Calculated properties

* RbF (Pm-3m): SevenNet-0 (machine-learned potential) Hill-averaged shear modulus G_H 7.62 GPa, isotropic Young's modulus in the Voigt–Reuss–Hill (VRH) scheme 20.46 GPa, energy difference ΔE vs. the rock salt (B1) structure 100.2 meV per atom, isotropic Poisson ratio (VRH) 0.342 [measured: RbF (NaCl structure, Fm-3m): Young's modulus = 33.35 GPa (polycrystal, 298 K, Voigt-Reuss-Hill average of single-crystal constants, from single-crystal elastic constants); RbF (rock salt, Fm-3m): Poisson's ratio = 0.303 (single crystal, 300 K, Hill average from single-crystal constants, ultrasonic pulse); RbF (rocksalt, Fm-3m): shear modulus = 13 GPa]
* PtHfS2Se2 (Pm), [010], [100] shear strain component = +6.75%: WC calculated band-gap energy 0.3 eV
* GeZrSi2O8 (I-4m2): DFT (PBEsol) cell volume per atom 10 Å3/atom
* Cd2SSe (P63mc), constrained to the Hg2SSe lattice: DFT (PBE) mean nearest-neighbour (NN) spacing 2.630 Å, mean Cd-site bond distance (CN = 4) 2.659 Å
* AuCoSi2 (Pmn21): revTPSS (remark: doubtful: it includes the strain energy of another functional's geometry) formation energy per atom -0.2 eV atom⁻¹
* BiAlSb2 (P-4m2): revPBE lowest q = 0 optical phonon frequency ν_opt (minus sign if imaginary) 42.46 cm⁻¹
* Y3ScO6 (R3), +1% biaxial strain in the (10-10) plane, other dimensions held: DFT (PBEsol) electron band mass 0.64 m_0
* LaNaO2 (I41/amd): PBEsol+U calculated band-gap energy 3.1 eV
* Co5Ag6Au (P3m1): DFT (PBE) formation energy per atom 0.2 eV atom⁻¹
* BaFe2NbO6 (R3): DFT (PBEsol) theoretical density 6.031 g/cm³, mean nearest-neighbour (NN) spacing 2.021 Å, lattice parameter a 5.375 Å, length of lattice vector c 14.46 Å, mean Nb-site bond distance (CN = 6) 2.013 Å
* ZrFe2SrO6 (P4/mmm): SevenNet-0 (machine-learned potential) lowest q = 0 optical phonon frequency ν_opt (minus sign if imaginary) -268.2 cm⁻¹
* Al4GaInP6 (C222), -0.75% [010] uniaxial strain: SevenNet-l3i5 (machine-learned potential) E_strained − E_unstrained 0.257 meV per atom, applied uniaxial stress (σ > 0 for tension) -0.505 GPa